DFT results

CdAuGa (No. 62)
functional: r2SCAN meta-GGA
formation energy: -0.18 eV per atom

Ti2Sn3S5Se5 (Cm), +4.5% biaxial strain in the (001) plane
functional: r²SCAN+D3(BJ)
longest distance from Ti to its first shell of neighbours: 2.812 Å
strain normal to the (001) plane: -3.832 %

krypton (Kr) (No. 166)
functional: DFT-LDA
calculated smallest direct gap: 6.811 eV
lab value: Kr (solid, Fm-3m): band gap = 11.6 eV (single crystal)

Mn2FeCo (Amm2), -0.5% biaxial strain in the (001) plane
functional: BEEF-vdW
density of states within about 0.2 eV of the Fermi level: 1.323 states/eV per atom

Ru2CoPt4Cu (No. 123), -1.5% biaxial strain in the (001) plane
functional: rVV10
magnetic moment: 0.55 μB per atom

Sc5Co4In (No. 123)
functional: PET-OMat-S (machine-learned potential)
remark: without LO-TO splitting
highest zone-center phonon: 303 cm⁻¹

La2Fe17 (No. 166), +1% biaxial strain in the (0001) plane
functional: GGA-PBEsol
density of states within about 0.4 eV of the Fermi level: 1.415 states/eV per atom
spin polarisation near the Fermi level: -6.22 %
largest spin moment on one atom: 2.475 μB
energy relative to the unstrained cell: 1.322 meV/atom
mean in-plane stress, positive in tension: 1.507 GPa

Mg3Ag2P2S (No. 123), at 8 GPa
functional: GGA-PBEsol
density of states within about 0.2 eV of the Fermi level: 0.395 states/eV per atom

Ir4Cu3Al (No. 139)
functional: r2SCAN meta-GGA
formation energy: -0.07 eV per atom

TaTi5Pt2 (No. 115), on the lattice of TaTi5Fe2
functional: r2SCAN meta-GGA
calculated band gap: 0.00 eV

Ga2BPAs2 (No. 44), +1% biaxial strain in the (001) plane
functional: r²SCAN+D3(BJ)
hole mass (harmonic mean over directions): 0.191 m_e
energy relative to the unstrained cell: 1.959 meV/atom
mean in-plane stress, positive in tension: 1.698 GPa

Ir8Ge (No. 139), +2% biaxial strain in the (110) plane
functional: GFN1-xTB (tight binding)
energy relative to the unstrained cell: 6.462 meV/atom
mean in-plane stress, positive in tension: 3.535 GPa

PtAg3 (No. 221)
functional: PET-OMat-S (machine-learned potential)
remark: without LO-TO splitting
highest zone-center phonon: 172 cm⁻¹

Bi2Ge3S3Te3 (No. 160)
functional: MACE-MPA-0 (machine-learned potential)
remark: doubtful: it includes the strain energy of another functional's geometry
formation energy: -0.15 eV per atom

BaZn7O8 (No. 156)
functional: r2SCAN meta-GGA
formation energy: -1.71 eV per atom

HfTa2Mn3 (No. 139), I4/mmm order with 67% unlike pairs
functional: GGA-PBEsol
volume: 14.3 Å³ per atom